Crystal & Space group & System & Method & Remark & Result \\
\hline
BaSrLa2Ni2O8 & Amm2 & - & DFT-PBEsol & doubtful: the cell and its end members may not have kept one structure & excess enthalpy over a mechanical mixture of Cmcm SrLaNiO4 and Cmcm BaLaNiO4 3.565 meV per atom \\
CsC2N5 & C2/c & - & SevenNet-0+D3(BJ) (machine-learned potential) & - & average volume per atom 17.8 A^3/atom \\
Mg2Au4Sn & C2/m & Ag_{Au} center (next to 8 Au and 6 Mg), substitution level 1/24 & DFT-PBEsol & - & substitutional energy 0.13 eV \\
Sr2PtAl & R3m & (11-20) surface, 6.5 Å film & DFT-PBEsol & - & E_surf 0.74 J m⁻² \\
ordered InSb2Te0.5Se3.5 & Pm & - & r²SCAN+D3(BJ) & doubtful: it includes the strain energy of another functional's geometry & excess enthalpy over a mechanical mixture of R-3m InSb2Te4 and R-3m InSb2Se4 -4.240 meV per atom \\
MnRh2Ga(110) & Fm-3m & thickness t = 6.3 Å & r²SCAN+rVV10 & doubtful & degree of spin polarisation around EF 47.99 % \\
Sc2RhGa8 & Cmmm & Y_{Sc} center, substitution level 1/6 & DFT (r2SCAN) & - & a 5.874 Å; b 5.923 Å; c-axis length 10.80 Å; average nearest-neighbor distance at the 12-coordinate dopant site 2.963 Å; relative change in volume per atom 1.587 % \\
ordered TiPtCuIn0.5Al0.5 & P-4m2 & Nb_{Ti} center (14-fold site), substitution level 1/8 & DFT-PBEsol & - & DOS within ~0.4 eV of EF 0.397 states/eV per atom \\